Computed values

formula; space group; method; magnitude of the spin contribution to the neptunium magnetic moment in the presence of SOC [μ_B]; net μ_spin (SOC) [μB per formula unit]
RbAgNpS3; Cmcm; r²SCAN+rVV10; 2.83; 2.87